formula, space group, case, functional, remark, surface formation energy [J m-2]
CaZn3Ga(1 0 0) surface, I4mm, 8.3 Å film, HISS, doubtful: it includes the strain energy of another functional's geometry, 0.9